{"compound": "GaAs", "space_group": "I-4m2, tetragonal", "system": "Zn substituting for Ga, (001)-oriented, in-plane biaxial strain of -3%, 1 of 16 sites doped", "method": "PBE+D3", "remark": "doubtful: it includes the strain energy of another functional's geometry", "substitution energy [eV]": 0.37}
{"compound": "Lu3GaO6", "space_group": "R-3", "system": "Pb substituting for Ga (site 2 of 2), 1 in 4", "method": "MACE-MPA-0 (machine-learned potential)", "substitution energy [eV]": 3.94}
{"compound": "HfPtS2Se2", "space_group": "Pm", "system": "Br substituting for Se (next to 2 Hf and 1 Pt), 1 in 8", "method": "PBE+D3(BJ)", "substitution energy [eV]": -0.34}
{"compound": "HfTi3N4", "space_group": "Cmmm, orthorhombic", "system": "Zr substituting for Ti (site 1 of 2), sublattice concentration 1/12", "method": "PW91", "remark": "doubtful: it includes the strain energy of another functional's geometry", "substitution energy [eV]": 0.19}